Calculated properties

With WC, we obtain for TiTaNi₂Al₂Si₂ in Pmm2 a computed band gap of 0.0 eV.